Computed values

r2SCAN meta-GGA run on Fe1 Hf1 Ru1 Sc1 (F-43m, cubic) finished: Ru 4d electron count per atom (filled states) = 7.5, centroid of the occupied Ru 4d PDOS (EF = 0) = -2.20 eV
r²SCAN+rVV10 run on C9H10N4O3 (P-1) finished: N 2p electron count per atom (filled states) = 3.5, centre of gravity of the occupied N 2p states with respect to the top of the valence band = -3.79 eV
r2SCAN meta-GGA run on Al2 La1 Mg2 (I4/mmm, tetragonal) finished: La 5d electron count per atom (filled states) = 2.3, centroid of the occupied La 5d PDOS (EF = 0) = -1.61 eV, La 4f electron count per atom (filled states) = 0.1, centroid of the occupied La 4f PDOS (EF = 0) = -1.23 eV, Al 3p electron count per atom (filled states) = 2.9, centroid of the occupied Al 3p PDOS (EF = 0) = -1.84 eV
r²SCAN+rVV10 run on Er3 K3 S8 Sn1 (R-3m, rhombohedral) finished: K 3p electron count per atom (filled states) = 6.0, centre of gravity of the occupied K 3p states with respect to the top of the valence band = -12.74 eV, Er 5d electron count per atom (filled states) = 1.8, Sn 5s electron count per atom (filled states) = 1.1, centre of gravity of the occupied Sn 5s states with respect to the top of the valence band = -7.27 eV, Sn 5p electron count per atom (filled states) = 1.9
r2SCAN meta-GGA run on Au1 Ba1 Mg1 Zn2 (Imm2, orthorhombic) finished: Ba 5p electron count per atom (filled states) = 6.0, centroid of the occupied Ba 5p PDOS (EF = 0) = -13.76 eV, Au 5d electron count per atom (filled states) = 9.8, centroid of the occupied Au 5d PDOS (EF = 0) = -4.86 eV, Zn 3d electron count per atom (filled states) = 10, centroid of the occupied Zn 3d PDOS (EF = 0) = -7.39 eV
r2SCAN meta-GGA run on La2 Pt4 Sc1 Si3 (P-4m2, tetragonal) finished: Pt 5d electron count per atom (filled states) = 8.9, centroid of the occupied Pt 5d PDOS (EF = 0) = -4.09 eV, Si 3p electron count per atom (filled states) = 2.9, centroid of the occupied Si 3p PDOS (EF = 0) = -3.71 eV
r2SCAN meta-GGA run on Co1 Nb6 Ru1 (Pm-3, cubic) finished: Nb 4d electron count per atom (filled states) = 4.2, centroid of the occupied Nb 4d PDOS (EF = 0) = -2.10 eV, Co 3d electron count per atom (filled states) = 7.7, centroid of the occupied Co 3d PDOS (EF = 0) = -2.23 eV, Ru 4d electron count per atom (filled states) = 7.2, centroid of the occupied Ru 4d PDOS (EF = 0) = -2.64 eV
r2SCAN meta-GGA run on Cu4 In9 Y11 (Cmmm, orthorhombic) finished: In 5p electron count per atom (filled states) = 2.4, centroid of the occupied In 5p PDOS (EF = 0) = -2.21 eV
r2SCAN meta-GGA run on Al6 Mg1 Pd5 (Cmmm, orthorhombic) finished: Pd 4d electron count per atom (filled states) = 9.4, centroid of the occupied Pd 4d PDOS (EF = 0) = -4.22 eV, Al 3p electron count per atom (filled states) = 2.3, centroid of the occupied Al 3p PDOS (EF = 0) = -4.20 eV
r²SCAN+rVV10 run on Cs3La2NpS6 (C2/m) finished: Np 5f electron count per atom (filled states) = 4.2, centre of gravity of the occupied Np 5f states with respect to the top of the valence band = -0.24 eV, S 3p electron count per atom (filled states) = 4.9, centre of gravity of the occupied S 3p states with respect to the top of the valence band = -2.57 eV
r2SCAN meta-GGA run on Hf6RuSn2 (P-62m) finished: Sn 5p electron count per atom (filled states) = 3.0, centroid of the occupied Sn 5p PDOS (EF = 0) = -3.12 eV
r²SCAN+rVV10 run on C38H30N2O2 (P-1, triclinic) finished: N 2p electron count per atom (filled states) = 3.2, centre of gravity of the occupied N 2p states with respect to the top of the valence band = -4.50 eV
r2SCAN meta-GGA run on Ga4 La1 Pd1 (Cmcm, orthorhombic) finished: Ga 4s electron count per atom (filled states) = 1.1, centroid of the occupied Ga 4s PDOS (EF = 0) = -6.20 eV, Ga 4p electron count per atom (filled states) = 1.9, centroid of the occupied Ga 4p PDOS (EF = 0) = -3.20 eV
r²SCAN+rVV10 run on Ba1 Se4 Sn1 Tl2 (I-42m, tetragonal) finished: Tl 6s electron count per atom (filled states) = 1.9, centre of gravity of the occupied Tl 6s states with respect to the top of the valence band = -4.94 eV, Tl 6p electron count per atom (filled states) = 1.1, Ba 5p electron count per atom (filled states) = 6.0, centre of gravity of the occupied Ba 5p states with respect to the top of the valence band = -13.47 eV, Sn 5s electron count per atom (filled states) = 1.3
r²SCAN+rVV10 run on C7H10CuO10 (P-1, triclinic) finished: O 2p electron count per atom (filled states) = 4.7, centre of gravity of the occupied O 2p states with respect to the top of the valence band = -4.27 eV
r2SCAN meta-GGA run on Cl2 O5 Ra3 Tl2 (I4/mmm, tetragonal) finished: Tl 6s electron count per atom (filled states) = 0.8, centroid of the occupied Tl 6s PDOS (EF = 0) = -5.77 eV, Tl 6p electron count per atom (filled states) = 0.8, centroid of the occupied Tl 6p PDOS (EF = 0) = -3.47 eV, O 2p electron count per atom (filled states) = 5.1, centroid of the occupied O 2p PDOS (EF = 0) = -1.92 eV